Computed values

LDA predicts that CaAl2B2O7 (R32) (remark: doubtful: it includes the strain energy of another functional's geometry) has a formation energy from the elements of -3.18 eV per atom.
r2SCAN gives Cs3Na3As2 (R-3m) a formation energy from the elements of -0.46 eV per atom.
r2SCAN+SOC gives TaNbMo8 (P-1) a formation energy from the elements of -0.09 eV per atom.
HSE06 predicts that AgTeF6 (Fm-3m) (remark: doubtful: it includes the strain energy of another functional's geometry) has a formation energy from the elements of -1.76 eV per atom.
PBEsol predicts that LaZnCd (P63/mmc) has a formation energy from the elements of -0.33 eV per atom.
HSE06 gives W2Al2S5O3 (Imm2) a formation energy from the elements of -1.21 eV per atom.
optB88-vdW predicts that ZrTiB4 (Immm) has a formation energy from the elements of -1.05 eV per atom.
LDA gives Pb2ZrTiO6 (Pm) (remark: doubtful: it includes the strain energy of another functional's geometry) a formation energy from the elements of -2.62 eV per atom.
PBEsol predicts that Sr5CaSn2O2 (I4/mmm) has a formation energy from the elements of -1.60 eV per atom.
MS-PBEl gives ZrInSb2 (Amm2) (remark: doubtful: it includes the strain energy of another functional's geometry) a formation energy from the elements of -0.39 eV per atom.
AM05 predicts that Sr2Ni3AuZn4 (Amm2) has a formation energy from the elements of -0.19 eV per atom.
mBEEF predicts that Sc2N (R-3m) has a formation energy from the elements of -1.35 eV per atom.
r2SCAN-L predicts that Ba2CaNbSe6 (C2/m) (remark: doubtful: it includes the strain energy of another functional's geometry) has a formation energy from the elements of -1.54 eV per atom.
vdW-DF3-opt2 gives Rh2PtCu2Al3 (Cmm2) a formation energy from the elements of -0.56 eV per atom.
vdW-DF-cx gives LaYV2O8 (I-4m2) (remark: doubtful: it includes the strain energy of another functional's geometry) a formation energy from the elements of -3.21 eV per atom.
PBEsol predicts that Sr3In4O9 (R32) has a formation energy from the elements of -2.06 eV per atom.
PET-OMAD-S (machine-learned potential) predicts that antiperovskite La3AlN (Pm-3m) has a formation energy from the elements of -0.73 eV per atom.
WC predicts that HfZrTi2N2 (Pm) (remark: doubtful: it includes the strain energy of another functional's geometry) has a formation energy from the elements of -1.35 eV per atom.
r2SCAN predicts that Al4NAs2P (P3m1) has a formation energy from the elements of -0.60 eV per atom.
SCAN predicts that Ti2NiAg (P4mm) (remark: doubtful: it includes the strain energy of another functional's geometry) has a formation energy from the elements of -0.19 eV per atom.
AM05 predicts that MgCu2Sn2 (C2/m) has a formation energy from the elements of 0.01 eV per atom.
r2SCAN gives Co2ZnSi2 (P4/mbm) a formation energy from the elements of -0.20 eV per atom.
BLYP predicts that BaSrZnTeO6 (Cm) (remark: doubtful: it includes the strain energy of another functional's geometry) has a formation energy from the elements of -1.87 eV per atom.
HSE06 predicts that Cd2Pb2SSe3 (P3m1) (remark: doubtful: it includes the strain energy of another functional's geometry) has a formation energy from the elements of -0.55 eV per atom.